Ga-site Be paired with Ga-site Be (BeGa–BeGa) in monoclinic Ga2O3 (charge -1, spin 1/2, on the Ga site with 4 O at a mean 1.84 Å and the Ga site with 4 O at a mean 1.84 Å, about Cs symmetry, nucleus: Ga with 6 O at 1.94 to 2.06 Å, 3.22 Å from the atom with the most spin) was studied in HSE06 hybrid DFT, where its quadrupole coupling eQVzz/h of ⁶⁹Ga equals 7.67 MHz, its field-gradient asymmetry η equals 0.19 and its net spin on the atom (in its Voronoi cell) equals -0.001 electrons.

Within r2SCAN on HSE06 geometries, Fe on Ga's site next to Sn on Ga's site in wurtzite GaN [P63mc] (charge +1, spin 5/2, about Cs symmetry, nucleus: Ga with 4 N at 1.95 Å, 3.18 Å from the atom with the most spin) is found to have a quadrupole coupling eQVzz/h of ⁶⁹Ga of 2.27 MHz and a net spin on the atom (in its Voronoi cell) of 0.011 electrons.